Computed values

r²SCAN run on La2IrPd3Ge4 [P4mm] finished: unscreened plasma energy of free electrons = 4.17 eV, least unscreened plasma energy over polarisations = 2.37 eV, lowest plasmon = 13.06 eV, plasmonic quality −ε1/ε2 at 633 nm = 0.46, sunlight absorbed by an opaque piece = 41 %, daylight through a 10 nm film = 44 %
r²SCAN run on Rh2Pt [P-3m1] finished: unscreened plasma energy of free electrons = 8.44 eV, least unscreened plasma energy over polarisations = 7.77 eV, plasmonic quality −ε1/ε2 at 633 nm = 1.1, sunlight absorbed by an opaque piece = 17 %, daylight through a 10 nm film = 12 %, width of hyperbolic range = 0.00 eV
r²SCAN run on Hf₅Re₂₄ [I4̄3m] finished: unscreened plasma energy of free electrons = 1.74 eV, sunlight absorbed by an opaque piece = 40 %, daylight through a 10 nm film = 11 %, mean interband ε2 from 800 to 2500 nm = 48
r²SCAN run on MoCrPt₆ [P4/mmm] finished: unscreened plasma energy of free electrons = 3.97 eV, least unscreened plasma energy over polarisations = 2.90 eV, plasmonic quality −ε1/ε2 at 633 nm = 0.06, sunlight absorbed by an opaque piece = 33 %, daylight through a 10 nm film = 12 %, width of hyperbolic range = 0.00 eV
r2SCAN+rVV10 run on La₆Ir₂SeS₃ [C2/m] finished: unscreened plasma energy of free electrons = 2.17 eV, least unscreened plasma energy over polarisations = 1.66 eV, lowest plasmon = 11.75 eV, sunlight absorbed by an opaque piece = 62 %, daylight through a 10 nm film = 60 %, width of hyperbolic range = 0.00 eV
r²SCAN run on Ca₂AgGa [Amm2] finished: unscreened plasma energy of free electrons = 4.26 eV, least unscreened plasma energy over polarisations = 3.41 eV, lowest plasmon = 10.80 eV, plasmonic quality −ε1/ε2 at 633 nm = 0.70, sunlight absorbed by an opaque piece = 37 %, daylight through a 10 nm film = 38 %
r²SCAN run on CaPtInGa [Cmc2₁] finished: unscreened plasma energy of free electrons = 5.04 eV, least unscreened plasma energy over polarisations = 4.11 eV, lowest plasmon = 12.68 eV, plasmonic quality −ε1/ε2 at 633 nm = 0.19, sunlight absorbed by an opaque piece = 40 %, daylight through a 10 nm film = 31 %
r²SCAN run on CaPt₂Si₄ [Pnma] finished: unscreened plasma energy of free electrons = 1.95 eV, least unscreened plasma energy over polarisations = 1.65 eV, lowest plasmon = 18.77 eV, sunlight absorbed by an opaque piece = 50 %, daylight through a 10 nm film = 21 %, width of hyperbolic range = 0.00 eV
r²SCAN run on MgAg₄Al [Amm2] finished: unscreened plasma energy of free electrons = 7.90 eV, least unscreened plasma energy over polarisations = 7.46 eV, lowest plasmon = 8.07 eV, plasmonic quality −ε1/ε2 at 633 nm = 1.1, sunlight absorbed by an opaque piece = 20 %, daylight through a 10 nm film = 32 %
r²SCAN run on Y₃Ag₈ [C2/m] finished: unscreened plasma energy of free electrons = 3.86 eV, least unscreened plasma energy over polarisations = 3.01 eV, lowest plasmon = 10.19 eV, plasmonic quality −ε1/ε2 at 633 nm = 0.37, sunlight absorbed by an opaque piece = 39 %, daylight through a 10 nm film = 35 %
r²SCAN run on KYCu₂P₂ [P3̄m1] finished: unscreened plasma energy of free electrons = 1.90 eV, least unscreened plasma energy over polarisations = 0.18 eV, lowest plasmon = 0.68 eV, width of clear window above plasmon = 0.82 eV, sunlight absorbed by an opaque piece = 64 %, daylight through a 10 nm film = 33 %
r²SCAN run on Ca₂Pt₂In₃Sn [Cm] finished: unscreened plasma energy of free electrons = 4.59 eV, least unscreened plasma energy over polarisations = 4.14 eV, lowest plasmon = 12.24 eV, plasmonic quality −ε1/ε2 at 633 nm = 0.07, sunlight absorbed by an opaque piece = 42 %, daylight through a 10 nm film = 28 %
r²SCAN run on Ru₄Al₁₃ [C2/m] finished: unscreened plasma energy of free electrons = 3.28 eV, least unscreened plasma energy over polarisations = 1.96 eV, lowest plasmon = 18.88 eV, sunlight absorbed by an opaque piece = 56 %, daylight through a 10 nm film = 32 %, width of hyperbolic range = 0.12 eV
r²SCAN run on Y₂ZnAl₃ [P6₃/mmc] finished: unscreened plasma energy of free electrons = 4.02 eV, least unscreened plasma energy over polarisations = 3.46 eV, lowest plasmon = 14.09 eV, sunlight absorbed by an opaque piece = 41 %, daylight through a 10 nm film = 21 %, width of hyperbolic range = 0.00 eV
r²SCAN run on TaMoN [P4/nmm] finished: unscreened plasma energy of free electrons = 5.53 eV, least unscreened plasma energy over polarisations = 2.05 eV, sunlight absorbed by an opaque piece = 43 %, daylight through a 10 nm film = 24 %, width of hyperbolic range = 0.44 eV, mean interband ε2 from 800 to 2500 nm = 17
r²SCAN run on ScIrB₄ [Pbam] finished: unscreened plasma energy of free electrons = 3.41 eV, least unscreened plasma energy over polarisations = 2.92 eV, lowest plasmon = 23.02 eV, sunlight absorbed by an opaque piece = 52 %, daylight through a 10 nm film = 32 %, width of hyperbolic range = 0.00 eV
r²SCAN run on Y₂ScB₆ [Pbam] finished: unscreened plasma energy of free electrons = 2.64 eV, least unscreened plasma energy over polarisations = 2.20 eV, lowest plasmon = 17.17 eV, sunlight absorbed by an opaque piece = 55 %, daylight through a 10 nm film = 32 %, width of hyperbolic range = 0.00 eV
r²SCAN run on Sc5Mg2RuRh2 [P4/mbm] finished: unscreened plasma energy of free electrons = 1.89 eV, least unscreened plasma energy over polarisations = 1.42 eV, lowest plasmon = 11.85 eV, plasmonic quality −ε1/ε2 at 633 nm = 0.31, sunlight absorbed by an opaque piece = 40 %, daylight through a 10 nm film = 28 %
r²SCAN run on Mg₃Zr₂In₃ [Pmmm] finished: unscreened plasma energy of free electrons = 4.16 eV, least unscreened plasma energy over polarisations = 3.74 eV, lowest plasmon = 13.20 eV, sunlight absorbed by an opaque piece = 48 %, daylight through a 10 nm film = 23 %, width of hyperbolic range = 0.00 eV
r²SCAN run on IrGa2 [Pnma] finished: unscreened plasma energy of free electrons = 4.67 eV, least unscreened plasma energy over polarisations = 3.16 eV, lowest plasmon = 17.71 eV, sunlight absorbed by an opaque piece = 52 %, daylight through a 10 nm film = 27 %, width of hyperbolic range = 0.28 eV
r2SCAN+rVV10 run on BaAuSb [P6̄m2] finished: unscreened plasma energy of free electrons = 1.43 eV, least unscreened plasma energy over polarisations = 0.74 eV, lowest plasmon = 10.70 eV, sunlight absorbed by an opaque piece = 59 %, daylight through a 10 nm film = 26 %, width of hyperbolic range = 0.00 eV
r²SCAN run on Ta₂Rh₅Ga [Pbam] finished: unscreened plasma energy of free electrons = 1.71 eV, least unscreened plasma energy over polarisations = 1.47 eV, lowest plasmon = 14.39 eV, sunlight absorbed by an opaque piece = 44 %, daylight through a 10 nm film = 13 %, width of hyperbolic range = 0.00 eV
r²SCAN run on La₂PdZn₇ [P4̄m2] finished: unscreened plasma energy of free electrons = 4.33 eV, least unscreened plasma energy over polarisations = 3.60 eV, lowest plasmon = 12.28 eV, plasmonic quality −ε1/ε2 at 633 nm = 0.63, sunlight absorbed by an opaque piece = 32 %, daylight through a 10 nm film = 30 %
r²SCAN run on Sr₂PdPt₃In₄ [P4̄m2] finished: unscreened plasma energy of free electrons = 4.52 eV, least unscreened plasma energy over polarisations = 3.36 eV, lowest plasmon = 10.63 eV, plasmonic quality −ε1/ε2 at 633 nm = 0.72, sunlight absorbed by an opaque piece = 33 %, daylight through a 10 nm film = 37 %
r²SCAN run on Mg₁₄ZrCu [Amm2] finished: unscreened plasma energy of free electrons = 3.67 eV, least unscreened plasma energy over polarisations = 2.85 eV, lowest plasmon = 11.46 eV, plasmonic quality −ε1/ε2 at 633 nm = 1.3, sunlight absorbed by an opaque piece = 21 %, daylight through a 10 nm film = 20 %
r²SCAN run on Cr₃Al [Pm3̄n] finished: unscreened plasma energy of free electrons = 1.77 eV, lowest plasmon = 17.59 eV, sunlight absorbed by an opaque piece = 51 %, daylight through a 10 nm film = 22 %, mean interband ε2 from 800 to 2500 nm = 25
r²SCAN run on Y8IrIn2 [C2/m] finished: unscreened plasma energy of free electrons = 1.69 eV, least unscreened plasma energy over polarisations = 1.59 eV, lowest plasmon = 12.45 eV, plasmonic quality −ε1/ε2 at 633 nm = 0.14, sunlight absorbed by an opaque piece = 45 %, daylight through a 10 nm film = 30 %
r²SCAN run on Mg2Rh5B2As [P4/mbm] finished: unscreened plasma energy of free electrons = 2.79 eV, least unscreened plasma energy over polarisations = 2.51 eV, lowest plasmon = 21.13 eV, sunlight absorbed by an opaque piece = 46 %, daylight through a 10 nm film = 24 %, width of hyperbolic range = 0.00 eV
r²SCAN run on SrAu2Si [Cmcm] finished: unscreened plasma energy of free electrons = 3.68 eV, least unscreened plasma energy over polarisations = 2.89 eV, lowest plasmon = 12.35 eV, plasmonic quality −ε1/ε2 at 633 nm = 0.00, sunlight absorbed by an opaque piece = 48 %, daylight through a 10 nm film = 36 %
r2SCAN+rVV10 run on Ba₃Pd₄Bi₂Sb₂ [P3̄m1] finished: unscreened plasma energy of free electrons = 3.69 eV, least unscreened plasma energy over polarisations = 0.39 eV, lowest plasmon = 10.71 eV, sunlight absorbed by an opaque piece = 51 %, daylight through a 10 nm film = 43 %, width of hyperbolic range = 0.20 eV
r²SCAN run on Sc5Pt2Ga5 [C2/m] finished: unscreened plasma energy of free electrons = 2.59 eV, least unscreened plasma energy over polarisations = 2.28 eV, lowest plasmon = 14.30 eV, sunlight absorbed by an opaque piece = 45 %, daylight through a 10 nm film = 23 %, width of hyperbolic range = 0.00 eV
r²SCAN run on RhIr3 [Pm-3m] finished: unscreened plasma energy of free electrons = 10.01 eV, plasmonic quality −ε1/ε2 at 633 nm = 0.67, sunlight absorbed by an opaque piece = 19 %, daylight through a 10 nm film = 9 %, mean interband ε2 from 800 to 2500 nm = 53